DFT results

[r²SCAN] CsPuSbO6 [Imma]: distance to the next valence band of its spin = 0.61 eV
[r²SCAN] Sc-Mg compound Sc3Mg7 [C2/m]: elastic constant (C11) = 70.5 GPa, elastic constant (C12) = 37.8 GPa, elastic constant (C13) = 31.3 GPa, elastic constant (C22) = 97.3 GPa, elastic constant (C23) = 4.6 GPa, elastic constant (C33) = 103 GPa
[r²SCAN] Ca-La-Ag compound Ca2LaAg4 [Immm]: states at the Fermi level = 0.59 per eV per atom
[r²SCAN] Hf4CoNiP2 (hafnium cobalt nickel phosphide) [Pm]: energy of formation = -0.98 eV/atom
[r²SCAN+U] VSb4O12 [P1]: energy above hull = 69 meV/atom, density = 5.94 g/cm³, formation energy with spin-orbit coupling = -1.630 eV/atom
[r²SCAN] GaAm2SbO7 [Imma]: quadrupole coupling size (Sb) = 166 MHz, highest NQR line (Sb) = 49.1 MHz
[r²SCAN] TaNbO5 (tantalum niobium oxide) [Cc]: bulk over shear modulus = 2.41, longitudinal sound speed = 5.23 km/s, transverse sound speed = 2.70 km/s, mean sound speed = 3.02 km/s, Debye temperature = 383 K, minimum lattice thermal conductivity = 1.1 W/(m K)
[HSE] Ra2Fe2O5 (radium iron oxide) [P4/mmm]: calculated band gap = 2.41 eV
[r²SCAN+U shifted to the HSE06 gap] Cr2PaMoO8 (chromium protactinium molybdenum oxide) [C2]: refractive index at 589 nm (at 5° from c) = 2.64, refractive index at 589 nm (along b) = 2.64, refractive index at 589 nm (nearly perpendicular to the bc plane) = 2.78
[r²SCAN] Au6GaAl [I4/mmm]: interband ε2 (0.5 eV) = 90, interband ε2 (0.75 eV) = 39, interband ε2 (1 eV) = 21, interband ε2 (1.25 eV) = 14, interband ε2 (1.5 eV) = 12, interband ε2 (2 eV) = 9.7
[r²SCAN] Nb-Ru-Zn compound Nb2Ru3Zn [Cmmm]: nearest neighbours (Nb–Ru) = 2.61 Å, nearest neighbours (Ru–Zn) = 2.69 Å
[r²SCAN] TaPtCuZn [F-43m]: electrons per atom (filled shells, Zn 3d) = 10, band centre from the Fermi level (filled shells, Zn 3d) = -7.46 eV
[r²SCAN] Ca-Pd-Sn compound CaPdSn4 [P21/m]: plasma frequency = 4.47 eV, rms Fermi velocity = 6.55 ×10⁵ m/s, resistivity times mean free path = 17.6 ×10⁻¹⁶ Ω m², lowest plasma frequency = 3.95 eV, highest plasma frequency = 4.83 eV, resistivity times mean free path along best axis = 14.7 ×10⁻¹⁶ Ω m²
[r²SCAN] Ca2NbN3 (calcium niobium nitride) [C2/c]: calculated band gap = 1.24 eV
[r²SCAN+U] NiFe(PO4)2 [R3]: nearest neighbours (P–O) = 1.51 Å, nearest neighbours (Fe–O) = 1.92 Å, nearest neighbours (Ni–O) = 1.97 Å
[r²SCAN] ordered ZrGa0.5Al1.5 [R-3m]: colour CIELAB (L*) = 79, colour CIELAB (a*) = 3, colour CIELAB (b*) = 1, colour CIELAB (C*) = 4
[r²SCAN] Na2Cu2ThS4 (sodium copper thorium sulfide) [C2/m]: hole mass (along b) = 0.45 m_e, hole mass (at 6° from a) = 5.1 m_e, hole mass (at 6° from the normal to the ab plane) = 28 m_e
[r²SCAN] La2PtSi2 (lanthanum platinum silicide) [C2/m]: mean Bader basin volume (La) = 22.9 Å³, mean Bader basin volume (Pt) = 27.1 Å³, mean Bader basin volume (Si) = 22.9 Å³
[r²SCAN] Ag3TeS [P-1]: elastic constant (C24) = -1.3 GPa, elastic constant (C25) = -2.3 GPa, elastic constant (C26) = 8.7 GPa, elastic constant (C34) = -0.9 GPa, elastic constant (C35) = -3.2 GPa, elastic constant (C36) = 6.7 GPa
[r²SCAN] MnNp3N6 (manganese neptunium nitride) [Cmc21]: net moment = 1.00 μB/atom
[r²SCAN] Hf-Cu compound HfCu2 [I4/mmm]: unscreened plasma energy of free electrons = 3.12 eV, least unscreened plasma energy over polarisations = 2.54 eV, lowest plasmon = 12.03 eV, sunlight absorbed by an opaque piece = 47 %, daylight through a 10 nm film = 21 %, width of hyperbolic range = 0.00 eV
[r²SCAN] KCaBeF5 (potassium calcium beryllium fluoride) [C2/c]: energy of formation = -3.65 eV/atom
[r²SCAN] Rh4Si3P [Pm]: bulk modulus = 204 GPa
[HSE] C13H9IN2O6 [P-1]: calculated least direct gap = 3.12 eV, calculated band gap with spin-orbit coupling = 2.98 eV, calculated least direct gap with spin-orbit coupling = 2.98 eV
[HSE] RaMn(PO4)2 [C2/m]: calculated least direct gap = 3.41 eV, calculated band gap with spin-orbit coupling = 3.40 eV
[r²SCAN] Ca-Ni-Zn-Sn compound Ca2Ni4ZnSn3 [P-4m2]: states at the Fermi level per eV per atom of its element (Ca 3d) = 0.40, states at the Fermi level per eV per atom of its element (Ni 3d) = 0.64, states at the Fermi level per eV per atom of its element (Zn 3d) = 0.010, states at the Fermi level per eV per atom of its element (Sn 5s) = 0.045, states at the Fermi level per eV per atom of its element (Sn 5p) = 0.57
[r²SCAN] BaPdSnSi2 (barium palladium tin silicide) [I4mm]: mean Bader basin volume (Ba) = 25.1 Å³, mean Bader basin volume (Pd) = 22.2 Å³, mean Bader basin volume (Sn) = 25.6 Å³, mean Bader basin volume (Si) = 19.9 Å³
[r²SCAN+rVV10] K2ZrTeS2 [Cmcm]: mean Bader basin volume (K) = 22.7 Å³, mean Bader basin volume (Zr) = 14.4 Å³, mean Bader basin volume (Te) = 56.9 Å³, mean Bader basin volume (S) = 33.5 Å³
[r²SCAN] SrAlSi (strontium aluminum silicide) [P63/mmc]: wavelength (dip in reflectance) = 690 nm, reflectance (dip in reflectance) = 25 %
[r²SCAN+rVV10] Ba2NpSe2S2 [I4/mmm]: energy of formation = -2.16 eV/atom
[r²SCAN] Nd2H2SeS [P-3m1] (remark: 4f levels left out): calculated least direct gap = 2.45 eV
[r²SCAN] Zr-Ir-Al compound Zr2Ir2Al [Immm]: mean interband ε2 from 800 to 2500 nm = 35